Within r²SCAN, the (2 3 1) facet of orthorhombic B6 La1 Lu1 W1 (Pbam, No. 55) is found to have an E_vac − EF of 3.42 eV.

Within r²SCAN, rhombohedral C3 N1 Ta6 (R3, No. 146) is found to have a magnetic moment per atom of 0.00 μ_B/atom.

Within G0W0@r2SCAN, rhombohedral Ge1 In1 Te2 (R-3m, No. 166) is found to have a G0W0 band narrowing at the Fermi level (r2SCAN starting point) of -2 %, an occupied band width W_occ (G0W0 starting from r²SCAN) of 6.39 eV and a Fermi-level renormalisation factor Z from single-shot GW on r²SCAN of 0.75.

Within r2SCAN+rVV10, orthorhombic Ge3 Hf2 (Pmmn, No. 59) is found to have an E_f of -0.59 eV per atom.